DFT results

Formula, Symmetry, System, Theory, Remark, Result
the gas-phase dissociation AsH2Et → AsH2 + C2H5, -, -, CCSD(T)//ωB97X-D3(BJ), not checked against measurements, bond dissociation energy at 0 K 2.54 eV
reaction Ru(EtCp)(dmpd)(g) + 14 O2(g) → Ru(s) + 14 CO2(g) + 10 H2(g), -, "dmpd: 2,4-dimethylpentadienyl", RPBE//rev-vdW-DF2, "this method missed its lab check, putting depositions too far uphill", electronic reaction energy -53.98 eV; reaction free energy with each gas at 1 bar (200 °C) -60.31 eV; reaction free energy with each gas at 1 bar (300 °C) -61.33 eV; reaction free energy with each gas at 1 bar (400 °C) -62.38 eV
chlorine interstitial (Cl_i) in amorphous In-Zn oxide with In:Zn = 1:3, -, "E_F = E_CBM, with respect to ½Cl2, site geometry at charge -1: chloride ion, d(Cl–Zn) = 2.23 and 2.63 Å", HSE06 hybrid DFT, a learned potential made the glass; not checked against measurements; one site in one model, formation energy (charge -1) -0.17 eV
aqueous [Ru(NH3)5(H2O)]³⁺ ion, -, "octahedral, S = 1/2", ωB97M-V/SMD//B3LYP-D4 with no outer waters, -, intrinsic atomic orbital charge on Ru 1.26 e; mean intrinsic atomic orbital charge per ammonia ligand 0.30 e; intrinsic atomic orbital charge on the water ligand 0.23 e; intrinsic atomic orbital charge on the most positive H 0.453 e; spin population on Ru 1.01
"copper interstitial in hydrogenated silicon nitride glass (SiN:H), 20 at.% hydrogen", -, average of the lowest-energy sites of the cells, r2SCAN+rVV10 on r2SCAN geometries, not checked against measurements; the glass is a bond-switching model; the guest binds to a flaw of the glass in some cells, transition level above valence band (+1/-1) 2.19 eV
the (107)[010] symmetric tilt grain boundary in C11b WSi2, -, -, r2SCAN meta-GGA, not checked against measurements, grain boundary energy 2.326 J/m²; excess volume per area 0.33 Å
amorphous HfO2 film surface with an areal OH density of 6.7/nm², -, "reaction [C4H4N]* + HfCl4 → Cl* + [C4H4N]HfCl3 at a full inhibitor layer of pyrrole (bound by pyrrole + OH* → C4H4N* + H2O; 3.3 per nm²), 1.19 nm² supercell, gas pressure 10 Pa", transition-state theory on r2SCAN+rVV10, "not checked against measurements; from a constrained structure, not a true saddle; one patch of a glass that a learned potential made; the products lie above the transition state; with estimated vibrations", Arrhenius activation energy of the reaction from the adsorbed state (250 °C) 0.51 eV; log10 of the prefactor of the reaction from the adsorbed state in s⁻¹ (250 °C) 13.1; log10 of the rate constant of the reaction from the adsorbed state in s⁻¹ (250 °C) 8.2; log10 of the reaction probability per collision (250 °C) -1.1
a-In–Ga–Zn–O with cation ratio In:Ga:Zn = 5:1:6, -, interstitial H (charge -1; with two electrons trapped on metals), r2SCAN meta-GGA, "not checked against measurements; a learned potential made the glass; without the cell's charged background, about 0.2 eV higher per unit of positive charge; with the core hole its sign may differ; most sites may ionize in a larger cell; some sites aren't minima in HSE06; most sites include a lasting rearrangement of the glass; most sites are probably less stable than at charge +1", "initial-state O 1s binding-energy shift (averaged over the O other than a hydroxyl's within 4 Å of the defect, relative to the same atoms without it, mean over 16 sites) -0.06 eV; initial-state O 1s binding-energy shift (averaged over the O other than a hydroxyl's within 4 Å of the defect, relative to the same atoms without it, lowest of 16 sites) -0.18 eV; initial-state O 1s binding-energy shift (averaged over the O other than a hydroxyl's within 4 Å of the defect, relative to the same atoms without it, highest of 16 sites) 0.10 eV"
a-In–Ga–Zn–O with cation ratio In:Ga:Zn = 2:1:1, -, "O atom (bonded to 1 In, 1 Ga and 2 Zn; 3.08 Å from the defect) at interstitial H (charge -1; as H on metal; nearest metals Zn at 1.6 Å, Zn at 1.7 Å, In at 2.6 Å, Ga at 2.9 Å and Zn at 3.2 Å)", r2SCAN meta-GGA, "such values missed their lab check; a learned potential made the glass; usually not the lowest form at this charge; includes a lasting rearrangement of the glass; the sign means little, as η is near 1", quadrupole coupling C_Q of ¹⁷O -3.71 MHz; field-gradient asymmetry η 0.90
amorphous InGaZnO4 (a-InGaZnO4), -, "Zn atom (with a share of the trapped electrons; neighbours O at 1.97, 2.01 and 2.14 Å; nearest metal Ga at 2.49 Å; 1.62 Å from the defect) at an O vacancy holding one H (charge -1; as H on metal; the missing O was bonded to 2 Ga and 1 Zn; nearest metals Ga at 1.6 Å, Zn at 1.6 Å, Ga at 1.9 Å, Zn at 3.6 Å and Ga at 3.8 Å)", LAK ΔSCF on r2SCAN geometries, "not checked against measurements; a learned potential made the glass; metals trap two of the electrons, and in HSE06 such forms are almost never as stable as charge +1; includes a lasting rearrangement of the glass; without the cell's charged background, about 0.2 eV higher per unit of positive charge", core-level Zn 2p binding-energy shift (relative to its element's mean in the defect-free film) 0.00 eV
H/Si(110) (H-capped everywhere but the reacting site), -, "band of the Si-H stretch of SiH bonded to Si (one mode per cell) at the reacting site after the step SiH2CH3* → SiH* + CH4(g) (at two bonded surface atoms (Si-SiH2CH3 and Si-H)), supercell cross-section 1.3 nm²", r2SCAN+rVV10, "not checked against measurements; this method's intensities are noisy on Si and Ge, and weak ones by twofold or more; the product may have lower forms", "infrared intensity (per cell, field normal to the surface) 4.8 km/mol"
cubic columbium, Im-3m, "under uniaxial tension along [110], all other stress components relaxed", r2SCAN meta-GGA, -, true tensile stress (at 1% tensile strain) 0.42 GPa; true tensile stress (at 1.75% tensile strain) 0.70 GPa; true tensile stress (at 2.5% tensile strain) 0.71 GPa
densified amorphous SiO2 network, -, "one triplet O2 molecule, at the bottleneck of one simulation cell, in a ring of 10 Si and 10 O, centered 1.98 Å from the nearest atom of the unperturbed glass, shortest O–O contact 2.37 Å", PBE0-D3(BJ) on r2SCAN+rVV10 geometries, not checked against measurements; the glass is a bond-switching model; the search can miss sites where the gas takes an electron or reacts, "barrier to permeation (highest point of the easiest path through the glass, relative to the free gas) 1.76 eV; barrier to diffusion (highest point of the easiest path through the glass, relative to the lowest site) 1.73 eV"
attack of HF in water that breaks the Ge-Ge bond of Ge(SiH3)2(OH)-GeH3 (a model cluster for SiGe), -, "with 3 extra water molecules treated explicitly, 1 mol L⁻¹ etchant, direct pathway involving no adduct", LC-ωPBE-D3(BJ)/SMD//B3LYP-D4, this method missed its lab check; ωB97M-V's barriers for Ge and SiGe are far above those from measured etch rates, "Gibbs energy barrier at 25 °C (largest rise from the reactants or any minimum reached first) 154.0 kJ/mol; log10 of the Eyring rate per bond in s⁻¹ (25 °C, 1 mol/L of etchant) -14.2"
Li-for-W substitution in amorphous W2N, -, site average, r2SCAN meta-GGA, not checked against measurements; a learned potential made the glass; some hops differ from the host atom's; sites were chosen for an easy hop of the host's atom, binding energy to a neighbouring W vacancy (positive if they attract) 0.12 eV; activation energy of the vacancy hop relative to W's own (barrier difference less binding) -1.71 eV
amorphous TiO2 film surface with an areal OH density of 4.1/nm², -, "reaction C3H9OSi* + H2O → C3H10OSi + OH* at a full inhibitor layer of (dimethylamino)trimethylsilane (bound by SiMe3(NMe2) + H* → SiC3H9* + C2H7N; 3.4 per nm²), simulation cell cross-section 1.46 nm²", optB88-vdW//r2SCAN+rVV10, r2SCAN+rVV10 missed its lab check on layers' densities and losses; one patch of a glass that a learned potential made, activation barrier (from the adsorbed state) 0.79 eV; transition-state energy (relative to the separated reactants) 0.33 eV; reaction energy (from the separated reactants to the adsorbed products) 0.23 eV; reaction energy (from the separated reactants to the separated products) 0.82 eV; desorption energy of the gaseous product 0.59 eV
a-Al2O3/a-InGaZn4O7 stack, -, Zn atom (bonded to 4 O at 1.94 to 2.05 Å; 2.8 Å into the amorphous InGaZn4O7 from the interface) in a stack, r2SCAN ΔSCF on HSE06 geometries, atoms' shifts narrowly missed their lab check; one small model of the interface, core-level Zn 2p binding-energy shift (relative to the mean line inside the amorphous InGaZn4O7) 0.46 eV
gas-phase DEA reaction C2F5I + e⁻ → C2F5⁻ + I, -, parent molecule: pentafluoroiodoethane, CCSD(T)//ωB97X-D3(BJ), not checked against measurements, thermochemical threshold energy at 0 K 0.30 eV
dissociation of adsorbed HCO into adsorbed CO and an adsorbed H atom on Ni-terminated δ-Ni2Si(100) (axes b < a < c), -, -, rev-vdW-DF2, not checked against measurements, reaction energy (each species adsorbed separately) -0.77 eV
F_Se + V_Se (same atomic plane) in a free-standing 2H-WSe2 ML, -, -, rev-vdW-DF2, the same atoms are lower as another defect; not checked against measurements, formation energy when neutral (from F2 gas and solid Se) 2.10 eV
gas-phase reaction Ru(C6H6)(chd) → Ru(chd) + C6H6, -, "chd: 1,3-cyclohexadiene", a collision-limit estimate on ωB97M-V//PBE0-D3(BJ) with Lindemann falloff, "not checked against measurements; unsure, as CCSD(T) disagrees", "log10 of an upper bound on the rate constant in s⁻¹ (300 °C, in 100 Pa of N2) -8.3"
"Mg/Ti co-substituted Al0.67Sc0.33N in the layered hexagonal phase, kept flat, with cation-site fractions of 8.33% and 8.33%, respectively", -, "unstressed, disorder represented by a single Al24Sc16Ti4Mg4N48 quasirandom cell", DFT (PBEsol), not checked against measurements, energy relative to the wurtzite phase -8.1 meV per formula unit
O-site N in amorphous Ga-Zn mixed oxide ([Ga]:[Zn] = 2:1), -, at an O site with original bond lengths of 1.83 and 1.94 Å (Ga–O) and 2.09 Å (Zn–O), HSE06 (relaxed in HSE06), "a learned potential made the glass; not checked against measurements, and a related check on crystals missed; one site in one model; includes a lasting rearrangement of the glass", transition level below conduction band (+1/0) 1.75 eV; transition level above valence band (+1/-1) 1.75 eV; transition level above valence band (+1/0) 1.58 eV
wurtzite GaN with Zn on 4.17% of the cation sites and O on 4.17% of the anion sites, -, "stress-free, one quasi-random Ga46Zn2N46O2 cell", HSE06 hybrid DFT, not checked against measurements, lattice constant a 3.189 Å; lattice constant c 5.181 Å
TiO⁺ + H dissociation pathway of isolated Ti(O)H⁺, -, -, ωB97M-V//ωB97X-D3(BJ), not checked against measurements, dissociation energy at 0 K 1.68 eV
gallium monophosphide, -, "interstitial oxygen (O_i), uncharged", PBEsol (partly with r2SCAN force constants) + T-matrix and Boltzmann transport, "the same calculation in r2SCAN missed its lab check; rough, as an atom is too loosely held to be harmonic", lattice thermal conductivity at 300 K (1e17 defects/cm³) 96.8 W/(m K); lattice thermal conductivity at 300 K (1e18 defects/cm³) 95.4 W/(m K); lattice thermal conductivity at 300 K (1e19 defects/cm³) 84.9 W/(m K); lattice thermal conductivity at 300 K (1e20 defects/cm³) 51.2 W/(m K); lattice thermal conductivity at 300 K (1e21 defects/cm³) 18.8 W/(m K)
NH adsorbed on the Rh(111) surface with 7.9 preadsorbed NH per nm², -, cell cross-section 1.01 nm^2, optB88-vdW//rev-vdW-DF2, the same calculation in rev-vdW-DF2 missed its lab check on clean surfaces, formation energy (against NH3(g) and H2(g)) 1.23 eV; change in adsorption energy from the clean surface (positive if weaker) 1.48 eV
"aqueous conversion of [TiF3(OH)2]⁻ (trigonal bipyramidal, singlet) to [TiOF3(H2O)]⁻ (square pyramidal, singlet)", -, mass-balanced with liquid-phase water, LC-ωPBE-D3(BJ)/SMD//B3LYP-D4 with no outer waters, not checked against measurements, standard Gibbs energy change at 25 °C -2.2 kJ/mol
SbH(SH) + H⁺ + 2e⁻ channel in the electron ionization of gas-phase SbH2(SH), -, -, B2GP-PLYP-D3(BJ)//ωB97X-D3(BJ), not checked against measurements, thermochemical threshold energy at 0 K 16.15 eV
a-Si3N4 slab carrying 4.3 F and 4.3 NH per nm² of surface, -, "etch step (*N)3SiF + HF(g) → (*N)2SiF2 + *NH (HF breaking the Si-N back bond), at the silicon atom that originally has one 1.58 Å Si-F bond and 1.73, 1.77 and 1.80 Å Si-N bonds, losing the 1.80 Å bond, 1.16 nm² per cell", HSE06-D3(BJ)//r2SCAN+rVV10, "one patch of a glass that a learned potential made; one site of one small amorphous model; the surface is metastable, as it has a lower form", "calculated gap of the thin slab with its surface states (before the step) 4.96 eV; highest occupied level of the slab (before the step, relative to vacuum) -6.93 eV; lowest unoccupied level of the slab (before the step, relative to vacuum) -1.96 eV; calculated gap of the thin slab with its surface states (at the transition state) 5.00 eV"
reaction AlH2(N(CH3)2)* → AlH2* + N(CH3)2* on Al-terminated γ-TiAl(110), -, -, rev-vdW-DF2, -, Al-N distance in the transition state (breaking bond) 3.20 Å; magnitude of the transition state's imaginary frequency (rigid slab) 99 cm-1; net Bader charge on the adsorbate in the transition state -1.42 e; zero-point correction to the forward barrier -0.05 eV
single gas-phase pair of neutral Cd and Xe atoms, -, "lowest-lying state found, measured from the free-atom dissociation limit", scalar-relativistic ωB97M-V, not checked against measurements, interaction energy (1.4 Å apart) 58.07 eV; interaction energy (1.5 Å apart) 40.32 eV; interaction energy (1.6 Å apart) 28.36 eV; interaction energy (1.8 Å apart) 14.47 eV; interaction energy (2 Å apart) 7.653 eV; interaction energy (2.2 Å apart) 4.192 eV